Simulation summary

bare Ru(0001) versus amorphous HfO2 with 6.7 OH per nm², initial uptake of (cyclopentadienyl)tris(dimethylamido)hafnium after the inhibitor butylphosphonic acid (100 Pa; a full layer wherever it stays), precursor at 10 Pa
functional: transition-state theory on r2SCAN+rVV10 (no better than guessing on published processes)
remark: this method missed its lab check on sticking probabilities; first steps on ideal surfaces, not a film's selectivity; one patch of a glass that a learned potential made; this approach missed its lab check on selectivity; uptake on HfO2 is rough; uptake on Ru(0001) may be too low
log10 of the uptake rate on Ru(0001) over that on HfO2 (150 °C): -72.3
log10 of the uptake rate on Ru(0001) over that on HfO2 (250 °C): -58.5